Task: estimate the r²SCAN result for monoclinic Cu2SiS3 [Cc, no. 9] (at a pressure of 5 GPa).
Answer: harmonic average of the effective mass of holes over crystal directions 0.699 m_0

Task: estimate the vdW-DF result for cinnabar (HgS) [P3221].
Answer: harmonic average of the effective mass of holes over crystal directions 1.524 m_0

Task: estimate the GGA-PBEsol result for MgZn3O4 [Pmc21] (+1.5% shear strain between [010] and [001]).
Answer: harmonic average of the effective mass of holes over crystal directions 0.738 m_0, E(ε) − E(0) 0.319 meV atom⁻¹ and shearing stress (τ) 0.575 GPa

Q: What does GGA-PBEsol give for NaCaAs [F-43m, no. 216] (remark: doubtful)?
A: The harmonic average of the effective mass of holes over crystal directions is 2.770 m_0.

Task: estimate the r²SCAN result for C4Si [R3m] (+2.4% uniaxial strain along [0001]).
Answer: harmonic average of the effective mass of holes over crystal directions 0.519 m_0, E(ε) − E(0) 10.97 meV atom⁻¹ and uniaxial stress (tension positive) 19.11 GPa

Q: What does GGA-PBEsol give for LiAg2PS4 [I-42m, no. 121]?
A: The harmonic average of the effective mass of holes over crystal directions is 0.948 m_0, the VRH shear modulus G is 14.39 GPa, the E_Hill is 39.48 GPa, the elastic stiffness coefficient c11 is 62.84 GPa and the elastic stiffness coefficient c12 is 39.61 GPa.

Task: estimate the r²SCAN result for Zn4HgSeTe4 [P1, no. 1].
Answer: harmonic average of the effective mass of holes over crystal directions 0.204 m_0

Task: estimate the r²SCAN+rVV10 result for C7H5AtO2 [P21] (remark: doubtful).
Answer: harmonic average of the effective mass of holes over crystal directions 1.577 m_0

Q: What does GGA-PBEsol give for LaAlTiO5 [C2/c, no. 15] (+3% isotropic strain within the (001) plane) (remark: doubtful)?
A: The harmonic average of the effective mass of holes over crystal directions is 4.146 m_0.

Q: What does HSE06+D3 give for C5H9NO6S [P-1, no. 2] (uniaxial strain ε = +1.5% along [001]) (remark: doubtful)?
A: The harmonic average of the effective mass of holes over crystal directions is 8.552 m_0.

Task: estimate the GGA-PBEsol result for Mg3SnSe2Te2 [R3m, no. 160] (remark: doubtful: the gap is so narrow that the bands may be inverted).
Answer: harmonic average of the effective mass of holes over crystal directions 0.491 m_0

Q: What does HSE06 give for BaSbO3 [C2/m] (+2.25% uniaxial strain along [001], other dimensions held) (remark: doubtful)?
A: The harmonic average of the effective mass of holes over crystal directions is 0.619 m_0.

Q: What does LMBJ give for α-rhombohedral B?
A: The harmonic average of the effective mass of holes over crystal directions is 0.297 m_0.
In experiments on B (β-rhombohedral, R-3m), the hole mass is 1.8 m_e.

Q: What does LAK give for a freestanding sheet of ScSb3Se4Te2 (+3% in-plane uniaxial strain perpendicular to the shortest lattice vector)?
A: The harmonic average of the effective mass of holes over crystal directions is 0.548 m_0.

Task: estimate the r²SCAN result for RbLi2BrCl2 [Immm, no. 71] (remark: doubtful).
Answer: harmonic average of the effective mass of holes over crystal directions 1.542 m_0

Q: What does SCAN give for SnSi3O6 [R3, no. 146] (at the lattice parameters of SnGe3O6)?
A: The harmonic average of the effective mass of holes over crystal directions is 0.626 m_0.

Q: What does MGGAC give for Al4CO4 [Cmc21, no. 36] (sheared by +4.5% between the [010] and [100] axes) (remark: doubtful)?
A: The harmonic average of the effective mass of holes over crystal directions is 5.578 m_0.

Task: estimate the GGA-PBEsol result for Rb2BaCd2S4 [C2/m] (on the lattice of Cs2BaCd2S4) (remark: doubtful).
Answer: harmonic average of the effective mass of holes over crystal directions 1.159 m_0

Q: What does GGA-PBEsol give for SbNO [I212121, no. 24] (uniaxial strain ε = -4.5% along [001])?
A: The harmonic average of the effective mass of holes over crystal directions is 2.479 m_0, the E(ε) − E(0) is 1.642 meV atom⁻¹ and the uniaxial stress (tension positive) is -0.575 GPa.

Q: What does GGA-PBEsol give for Cs2InF5 [P4/mmm] (remark: doubtful)?
A: The harmonic average of the effective mass of holes over crystal directions is 5.226 m_0.

Q: What does r²SCAN+D3(BJ) give for CFN [Imm2, no. 44] (at a pressure of 3 GPa) (remark: doubtful)?
A: The harmonic average of the effective mass of holes over crystal directions is 2.435 m_0.

Q: What does HSE06 give for C10H14O4Pd [P-1, no. 2] (remark: doubtful)?
A: The harmonic average of the effective mass of holes over crystal directions is 1.776 m_0.

Task: estimate the r²SCAN-L result for Ag2ZnSiTe4 [I-42m, no. 121].
Answer: harmonic average of the effective mass of holes over crystal directions 0.173 m_0

Task: estimate the HSE06 result for Rb2PdH6 [Fm-3m, no. 225] (-0.5% isotropic strain within the (001) plane) (remark: doubtful).
Answer: harmonic average of the effective mass of holes over crystal directions 3.799 m_0